First-principles data

Al4Sb3As [P-43m], interstitial Pt, an ordered alloy; DD-RSH-CAM; nearest-neighbor Pt-Al distance (charge state +1) 2.49 Å; nearest-neighbor Pt-Al distance (charge state 0) 2.49 Å